Calculated properties

| crystal | symmetry | case | functional | remark | result |
|---|---|---|---|---|---|
| Sr2OBr2 | Ibam | - | r2SCAN+D3(BJ) | - | CBM effective mass 0.35 mₑ |
| ZrZnAlIn | Pmmm | - | HSE06 | - | electronic DOS in a window of about ±0.4 eV centered on the Fermi energy 0.219 states/eV per atom; highest Gamma-point phonon wavenumber of the calculated cell 309.0 cm-1; alloy formation enthalpy from the P4/mmm parent compounds ZrZnAl2 and ZrZnIn2 24.64 meV atom⁻¹ |
| ordered Sc0.5Ga0.25Al0.25N | P4/mmm | - | HLE16 | - | CBM effective mass 0.33 mₑ |
| Au2AgSn2 | P-3m1 | - | PBEsol | - | electronic DOS in a window of about ±0.2 eV centered on the Fermi energy 0.340 states/eV per atom; free-carrier plasma energy averaged over all directions 6.598 eV; Drude plasma frequency for light polarized in the basal plane 6.131 eV; c-axis Drude plasma frequency 7.445 eV; ⟨ρλ⟩ (orientational average) 12.34 10⁻¹⁶ Ω m²; bulk resistivity × MFP, basal plane 13.52 10⁻¹⁶ Ω m² |
| NaAsSe3 | C2/m | - | PBEsol | without LO-TO splitting | maximum zone-center phonon frequency (no LO-TO splitting) 273 cm-1 |
| Si7C | P-4m2 | biaxially strained by -0.8% in the (110) plane | r²SCAN | - | lattice parameter a 3.645 angstrom; cell parameter along the c axis 10.34 angstrom; ρ 2.521 g/cm^3; average nearest-neighbor distance 2.209 angstrom; shortest Si nearest-neighbour distance 2.068 angstrom; longest Si bond length in the first coordination shell 2.300 angstrom |
| TaNb2N5 | Cmc2_1 | - | PBEsol | - | CBM effective mass 0.38 mₑ |
| ordered PtS0.5Se0.5 | P-4m2 | ε_[110] = -1%, uniaxial | PBEsol | - | elastic strain energy 0.240 meV atom⁻¹; applied uniaxial stress (σ > 0 for tension) -0.321 GPa |
| GePtO4 | I41md | - | PBEsol | - | ΔEf -1.16 eV per atom |
| Cu2AuAg6Sn3 | C2/m | - | PET-OMAD-S (machine-learned potential) | doubtful: the cell and its end members may not have kept one structure | alloy formation enthalpy from the P4/mmm parent compounds AuAg2Sn and CuAg2Sn 5.067 meV atom⁻¹ |
| In5GaN6 | P31m | - | r²SCAN | - | lattice parameter a 6.038 angstrom; cell parameter along the c axis 5.626 angstrom; ρ 6.805 g/cm^3; average nearest-neighbor distance 2.070 angstrom |
| La2ZnGe | Fm-3m | - | AM05 | - | V/N 25.2 Å³ per atom |